Simulation summary

Calculations on zinc-blende AlAs with DFT-LDA yield a net magnetization of 0.00 μ_B/atom.
With DFT (r2SCAN), we obtain for RhSn(2 0 1) (P2_13, #198) a surface energy per unit area of 1.19 J m⁻².